| compound | system | theory | internuclear distance of the Hg–Br bond [angstrom] | r_min(Hg–O_water) [angstrom] | longest Hg–water bond distance [angstrom] |
|---|---|---|---|---|---|
| [HgBr(H2O)4]⁺ cation in water | distorted square pyramidal, singlet | B3LYP-D4/C-PCM with no outer waters | 2.497 | 2.297 | 2.593 |